Calculated properties

r2SCAN+rVV10 run on N2 adsorbed on Si0.5Ge0.5(100)-(2×1), with one Cl on each dimer atom, coverage 0.82 per nm², intact (remark: one random arrangement of the alloy) finished: shortest non-bonded adsorbate N to surface Cl distance = 3.45 angstrom, largest-magnitude change in N-N bond length on adsorption (signed) = 0.000 angstrom
r2SCAN+rVV10 run on pyridine adsorbed on Si(100)-(2×1), with one Cl on each dimer atom, adsorbed as the whole molecule, 0.85 per square nanometre finished: shortest non-bonded adsorbate N to surface Cl distance = 3.26 angstrom